Simulation summary

When H in an interstitial position complexed with a vacant O site in α-SnO (space group P4/nmm) (charge +1, Cs but nearly D2d symmetry) is calculated with RPBE at r2SCAN's lattice (remark: the H fills the vacancy), the H–Sn separation averaged over 3 neighbours of the defect's hydrogen atom (72-site supercell, single-k-point sampling) is 2.359 angstrom.